DFT results

Compound & Symmetry & Case & Theory & Remark & Result & observed \\
\hline
PaSc3Pd12 & Im-3m & spin-orbit: if heavy & Ziman's formula (on r2SCAN's electron-phonon coupling, with PBEsol's spin-orbit correction) & - & (1/ρ)(dρ/dT) of the phonon-limited resistivity at room temperature in r2SCAN with any SOC correction 0.366 % per K & - \\
CaSe & F-43m & - & DD-r2SCANH with spin-orbit coupling & - & calculated Eg 5.09 eV & CaSe (NaCl type, Fm-3m): band gap = 3.85 eV (single crystal, 2 K, indirect, X conduction band to Γ valence band) \\
rubidium niobate (RbNbO₃) & P4mm & (100) surface plane & DFT (r2SCAN) & - & surface energy 0.77 J/m^2 & - \\
ordered AgIn₀.₅Ga₀.₅O₂ & P2/m & (100) surface plane & DFT (r2SCAN) & - & surface energy 0.82 J/m^2 & - \\
indium tellurate (In₂TeO₆) & P321 & - & r2SCANh & - & net magnetization 0.00 μB per atom & - \\
Ti2C & Fd-3m & - & isotropic Eliashberg theory in r2SCAN & - & isotropic Eliashberg Tc (r2SCAN, SOC-corrected where applicable) 0.0 K & - \\
SnHgAg₂TeSe₃ & Cm & - & optB86b-vdW & - & calculated Eg 0.00 eV & - \\
Zr₂InS₄ & P2/m & - & r2SCAN+rVV10 & - & modulus of rigidity (G) 20 GPa; modulus of elasticity 52 GPa & - \\
AlCdSbTe & R3m & - & HSEsol & - & cell volume per atom 31.1 A^3/atom & - \\
RhAgRb₂Cl₆ & P3̄m1 & - & r2SCAN+rVV10 with independent particles and HSE06's gap, where absorption reaches 1 per μm & by direct transitions alone, 0.25 eV above the indirect gap & photon energy at which the absorption coefficient reaches 1 μm⁻¹ 3.02 eV & - \\
CrB-type AlHf & - & (111) surface plane & DFT (r2SCAN) & - & workfunction 4.27 eV & - \\
RhLaSe₃ & Pnma & - & DFT (r2SCAN) & - & cell volume per atom 22.3 A^3/atom & - \\
AlSiTe₃ & P3̄1m & - & DD-r2SCANH with spin-orbit coupling & - & calculated Eg 1.45 eV & - \\
In₂SiTe & I4̄2d & - & r2SCAN+rVV10 & - & B0 48 GPa & - \\
GaZnAgS₃ & Cm & - & Boltzmann equation in the hybrid HSE06 & - & proportion of lattice thermal conductivity due to interband phonon tunnelling at room temperature (Boltzmann transport, HSE06) 2.29 %; anisotropy factor κ_lat(max)/κ_lat(min) at room temperature from the BTE with the HSE06 hybrid functional 1.33; HSE06-BTE phonon thermal conductivity at room temperature, minimised over all directions 3.33 W/(m K); avg. phonon linewidth/frequency (300 K, BTE, HSE06) 2.73 %; average lattice thermal conductivity at room temperature from the Boltzmann transport equation (HSE06) 3.86 W/(m K); average lattice thermal conductivity at room temperature for a grain size of 20 nm (HSE06) 1.13 W/(m K) & - \\
LaCa₄Te₅ & I4/mmm & - & DFT (r2SCAN) & - & ρ 4.74 g/cm3; decomposition energy (negative if stable) 18 meV per atom; atomization energy per atom 4.25 eV/atom; electronic DOS g(EF) 0.20 per eV per atom & - \\